Simulation summary

HSE06 run on an O vacancy holding one H in amorphous In-Zn oxide (In:Zn = 1:2) (remark: a learned potential made the glass; not checked against measurements) finished: site-to-site standard deviation of the H incorporation energy into the vacancy from H₂ gas, per H, q = 0 (empty) and q = +1 (filled), EF at the CBM = 0.35 eV, site-to-site standard deviation of the H incorporation energy into the vacancy from H₂ gas, per H, q = +2 (empty) and q = +1 (filled), EF at the CBM = 0.42 eV
r²SCAN with a full core hole run on a-InGaZnO₄, O atom (neighbours Ga at 1.85 Å (which has 4 O), Zn at 2.05 Å (5 O), In at 2.16 Å (5 O), Zn at 2.23 Å (4 O)), defect-free, quenched sample 4, 1 eV broadening, energy scale calibrated to ZnO's measured peak (remark: not checked against measurements; a learned potential made the glass) finished: O K-edge XAS peak cross-section (1st of 2 peaks) = 1.32 Mb, O K-edge absorption cross section at the 2nd of 2 peaks = 0.48 Mb
r²SCAN + SOC run on LaAl [Cmcm], r2SCAN structure, axes c < b < a finished: average carrier speed at the Fermi level = 4.52 ×10⁵ m/s
r²SCAN+rVV10 run on bare Cu(111) slab, MoO2Cl2 adsorbed on a full inhibitor layer of acetic acid (bound by AcOH → C2H3O2* + ½ H2; 6.7 per nm²), 1.48 nm² cell (remark: not checked against measurements) finished: molecular adsorption energy (negative if bound) = -0.54 eV